Calculated properties

Formula	Symmetry	Method	Formation energy from the elements [eV/atom]
Tl$_{2}$CuAsO$_{4}$	P2$_{1}$/c	r2SCAN+U	-1.12